Simulation summary

Calculations on a surface O atom (bonded to 3 Zr; 2.8 Å below the surface's top heavy atom; one of 3 alike) of hydroxylated monoclinic ZrO2(-111), with 4.5 bridging OH per nm² with r²SCAN+rVV10 yield a shortest O-Zr bond distance of 2.07 Å and a distance from O to its farthest bonded Zr neighbor of 2.21 Å.